DFT results

Q: What does PBE+D3(BJ) give for TiSnS$_4$ [P2/m]?
A: The lattice constant a is 5.570 Å, the lattice constant b is 3.524 Å and the lattice constant c is 6.256 Å.

Task: estimate the DFT-PBEsol result for ordered Sn$_{0.25}$Si$_{0.75}$O$_2$ [C2/m].
Answer: lattice constant a 8.576 Å, lattice constant b 5.681 Å, lattice constant c 4.359 Å, density 5.177 g/cm³, mean distance to the nearest neighbour 1.808 Å and β of the conventional cell 91.63 °

Q: What does DFT-PBEsol give for Cl substituting for Se in Pb4SeS3 [Pm-3m] (1 in 4)?
A: The lattice constant a is 5.958 Å, the mean distance from the doped site to its 6 nearest neighbours is 3.034 Å and the change in volume per atom is 0.057 %.

Q: What does DFT-PBEsol give for SnSi5C6 [P3m1]?
A: The lattice constant a is 3.158 Å and the lattice constant c is 15.57 Å.

Task: estimate the DFT-PBE result for Li$_4$La$_2$TlIn [R-3m].
Answer: lattice constant a 5.040 Å and lattice constant c 24.70 Å

Task: estimate the DFT-PBE result for Zn substituting for Al in Sc2InAlN4 [C2/m] (1 in 4).
Answer: lattice constant a 10.36 Å, lattice constant b 3.201 Å, lattice constant c 5.548 Å, mean distance from the doped site to its 6 nearest neighbours 2.290 Å and change in volume per atom 1.192 %

Task: estimate the DFT-PBEsol result for a Se substitutional on As in CdGePAs [R3m] (on 1 of 7 sublattice sites).
Answer: lattice constant a 4.091 Å, lattice constant c 20.15 Å, mean distance from the doped site to its 4 nearest neighbours 2.575 Å and change in volume per atom 0.511 %

Task: estimate the DFT-PBEsol result for TaWCo6 [P4/mmm] (under -3.6% of biaxial strain in the (001) plane).
Answer: lattice constant a 3.440 Å and lattice constant c 7.382 Å